DFT results

Within DFT (r2SCAN), Pd3FeV2 (Cmmm, orthorhombic) is found to have a maximum on-site magnetic moment of 3.16 Bohr magnetons, a μ_0M_s of 0.00 T and an abs(P(EF)) of 0.0 %.
Sr2YMoO6 (C2/m) was studied in r2SCAN+U, where its maximum on-site magnetic moment equals 0.52 Bohr magnetons, its μ_0M_s equals 0.00 T and its energy of the lowest non-ferromagnetic order relative to the ferromagnetic state equals -11 meV per magnetic atom.